Al₂NP (R3m), Pm ordered phase, 50% dissimilar pairs
functional: AM05
remark: doubtful: it includes the strain energy of another functional's geometry
energy per atom referenced to the R3m atomic arrangement: -0.016 meV atom⁻¹

Zn₂SSe (Ima2)
functional: PET-MAD-S 1.6 (machine-learned potential)
energy per atom referenced to the R3m atomic arrangement: -1.458 meV atom⁻¹

GaAlAs₂ (F4̄3m)
functional: PBEsol
remark: doubtful: it includes the strain energy of another functional's geometry
energy per atom referenced to the R3m atomic arrangement: 0.017 meV atom⁻¹